| Crystal | System | Theory | Spin moment inside the atomic spheres of the tungsten at 195.63 fs [μ_B] | Spin moment inside the atomic spheres of the tungsten at 249.63 fs [μ_B] |
|---|---|---|---|---|
| clean W(211) | recoil ejection of W from the surface, 0.98 nm² cell at 0 K, one run after an energy transfer of 10.59 eV knocks the outermost W outward along the normal, initially 8 W–W bonds to the surface | r2SCAN molecular dynamics | 4.49 | 4.55 |